Computed values

Crystal	Space group	System	Method	Remark	Result
the reaction CH2OH* → CHOH* + H* on Al/Sc-terminated Al3Sc(111)	-	-	optB88-vdW//rev-vdW-DF2	the same calculation in rev-vdW-DF2 missed its lab check	activation barrier from the adsorbed reactant 1.24 eV
Ru	P63/mmc	free-standing (11-20) slab, 0.27 nm thick,, thickness of 2 atomic planes	PBEsol + non-self-consistent spin-orbit coupling on rescaled r²SCAN geometries	functionals differ widely on its moments	density of states at the Fermi level 1.90 states/(eV atom)
reaction CoCp(CO)2* → Co(cyclo[CCHCHCHCH])(CO)2* + H* on Al/Co-terminated CoAl(110)	-	-	r²SCAN+rVV10//rev-vdW-DF2	the same calculation in rev-vdW-DF2 missed its lab check; the program warned about an electronic state; it probably has a faster way to split; the slab's lower magnetic state isn't used	activation barrier from the adsorbed reactant 0.08 eV
monoclinic HfO2	P21/c	Au substituting for Hf, total magnetic moment 0 μB for q = +1 and 1 μB for q = 0, metastable configuration at q = 0	HSE06 hybrid DFT	one charge is never the lowest (negative U); the host also self-traps holes; such energies were too low in their lab check	vertical emission energy if radiative (hole capture at charge 0) 0.44 eV; vertical photoionization energy (hole release from charge +1) 3.01 eV